When Lu on Hf's site next to Sn on Hf's site in monoclinic HfO2 (space group P21/c) (charge +1, spin 1, about C1 symmetry, nucleus: Sn with 6 O at 2.00 to 2.14 Å, part of the defect, 4.49 Å from the atom with the most spin) is calculated with r²SCAN on HSE06 geometries, the net unpaired spin inside the atomic Voronoi polyhedron is -0.006 electrons.